Q: What does r2SCAN give for Ra2Sn (311) (space group Fm-3m, No. 225) (10.2 Å thin film)?
A: The average nearest-neighbor distance is 3.455 Å, the distance between the top and bottom atomic planes of the slab is 8.789 Å and the minimum distance between any two atoms is 3.335 Å.

Task: estimate the r2SCAN result for the (11-20) surface of HfPd4Al3 (space group R-3m) (6.6 Å film).
Answer: average nearest-neighbor distance 2.628 Å, distance between the top and bottom atomic planes of the slab 4.633 Å and minimum distance between any two atoms 2.545 Å

Task: estimate the PBEsol result for Ni3Cu (010) (space group C2/m, No. 12) (7.4 Å thin film).
Answer: average nearest-neighbor distance 2.374 Å, distance between the top and bottom atomic planes of the slab 6.129 Å and minimum distance between any two atoms 2.338 Å

Q: What does PBEsol give for Na3HoCl6 (010) (space group P21/c, No. 14) (7.2 Å thin film)?
A: The average nearest-neighbor distance is 2.628 Å, the distance between the top and bottom atomic planes of the slab is 6.857 Å and the minimum distance between any two atoms is 2.551 Å.

Q: What does PBEsol give for a (110)-oriented surface of barium vanadium sulfide (BaVS3) (space group Cmc21, No. 36) (23.0 Å thin film)?
A: The average nearest-neighbor distance is 2.442 Å, the distance between the top and bottom atomic planes of the slab is 21.04 Å and the minimum distance between any two atoms is 2.194 Å.

Task: estimate the r2SCAN result for a (010)-oriented surface of silver(II,III) oxide (Ag3O4) (space group P21/c, No. 14) (9.2 Å thin film).
Answer: average nearest-neighbor distance 2.012 Å, distance between the top and bottom atomic planes of the slab 7.868 Å and minimum distance between any two atoms 1.984 Å

Q: What does r2SCAN give for Sr2NiCu (11-20) (space group R3m, No. 160) (6.2 Å thin film)?
A: The average nearest-neighbor distance is 2.687 Å, the distance between the top and bottom atomic planes of the slab is 4.206 Å and the minimum distance between any two atoms is 2.301 Å.

Task: estimate the r2SCAN result for Ag2Cr2TiSe6 (10-10) (space group P-31m, No. 162) (16.3 Å thin film).
Answer: average nearest-neighbor distance 2.542 Å, distance between the top and bottom atomic planes of the slab 15.04 Å and minimum distance between any two atoms 2.410 Å